Computed values

Crystal & Space group & Functional & B$_0$ [GPa] \\
\hline
Al$_2$Rh$_3$La & P6/mmm, hexagonal & DFT (PBEsol) & 150 \\
Al$_2$Pd$_4$YCa & P-6m2, hexagonal & DFT (PBEsol) & 86 \\
ZnIrSr & P-6m2, hexagonal & PET-OMat-S (machine-learned potential) & 65 \\
YScSi & P4/nmm & HSEsol & 85 \\
Nb$_3$AsP$_2$ & Fdd2, orthorhombic & PET-MAD-S 1.6 (machine-learned potential) & 166 \\
KSeO2H & P21/m & r2SCAN meta-GGA & 19 \\
Hf$_2$SnS$_2$Se$_4$ & C2, monoclinic & PET-OMat-S+D3(BJ) (machine-learned potential) & 35 \\
BeCu2Cl4 & I-42m & DFT (PBEsol) & 33 \\
AuAsO$_4$ & I-4, tetragonal & PET-MAD-S 1.6 (machine-learned potential) & 58 \\
MoRuTi$_2$N$_2$ & Imm2, orthorhombic & DFT (PBEsol) & 259 \\
Zn$_6$AuAg$_2$Hf$_3$ & Immm, orthorhombic & PET-OMat-S (machine-learned potential) & 109 \\
Mg2Zn3S3Te2 & R3m & DFT (PBEsol) & 55 \\
Ti4BN3 & Pm-3m & PET-OMAD-S (machine-learned potential) & 246 \\
Al$_3$Zr$_6$CN$_2$ & C2/m, monoclinic & HSE06 hybrid DFT & 143 \\
Cu$_5$Sb & C2/m, monoclinic & r2SCAN meta-GGA & 127 \\
SrSnO$_3$ (strontium tin oxide) & R-3, rhombohedral & DFT (PBEsol) & 118 \\
Zr5TiO6 & P-6 & DFT (PBEsol) & 215 \\
SrPtMg2Si & I4mm & DFT (PBEsol) & 64 \\
ZrFe$_4$Si$_3$ & P4/mmm, tetragonal & DFT (PBEsol) & 237 \\
orthorhombic Al₄Fe₃MnY₂C₂ & #69 & r2SCAN meta-GGA & 158 \\
Ga$_2$YSi$_2$ & P-3m1, trigonal & DFT (PBEsol) & 81 \\
InTaTi$_2$ & P4/mmm, tetragonal & PET-OMat-S (machine-learned potential) & 112 \\
Ba2AuAs & R-3m & PET-OMat-S (machine-learned potential) & 22 \\
TiW3CN3 & Amm2 & DFT (PBEsol) & 378 \\